Computed values

Q: What does PBE0-D3(BJ) give for the gas-phase reaction BH2N(CH3)2 → BN(CH3)2 + H2 (remark: not checked against measurements)?
A: The ΔH_298K of reaction is 322.0 kJ mol⁻¹ and the entropy change on reaction at a temperature of 298 K and a pressure of 1 bar is 130 J/(mol K).